- Sr2Fe2Ti4O13 in C2/m: PBE+U enthalpy of formation -3.1 eV per atom
- CdHg7S6Se2 in P3m1, No. 156: AK13 calculated E_g (direct) 0.320 eV
- S2Se4TiW2 in P3m1, No. 156: r²SCAN+D3(BJ) cell volume per atom 21 A^3/atom
- Co2IrPtSi4 in Pmmm, No. 47: DFT-r2SCAN crystallographic density D_x 10.46 g/cc, average nearest-neighbour interatomic distance 2.522 Å, unit-cell edge length a 3.296 Å, lattice constant b 3.853 Å, cell parameter along the c axis 7.720 Å, average nearest-neighbor distance at the 14-coordinate Pt site 2.706 Å
- zinc-blende cobalt mononitride: DFT-PBEsol reflectivity at 589 nm 67.85 %, imaginary refractive index (589 nm) 4.274, refractive index n (λ = 193 nm) 1.214
- AgCuPdSe4 in Imma, No. 74: DFT-HSE06 calculated band gap 0.0 eV
- Al4GaInSe6 in Cm, No. 8, [010]–[001] shear strain: +2.25%: r²SCAN+D3(BJ) strain-induced change in total energy 0.312 meV/atom, shear stress τ 0.174 GPa
- Au2HfTi in C2/m, No. 12: DFT (LDA) net magnetic moment μ 0.3 μ_B/atom
- La3LuO9Y2 in P3m1, No. 156: DFT-r2SCAN calculated band gap 3.8 eV
- ClGa2IS2 in Pmm2, No. 25: DFT-HSE06 (remark: doubtful: it includes the strain energy of another functional's geometry) enthalpy of formation -0.7 eV per atom
- WVS4 in Cmm2, on the lattice of WMoS4: rSCAN calculated band gap 0.0 eV
- AsGa2O6P in R3m, No. 160: DD-RSH-CAM calculated band gap 4.8 eV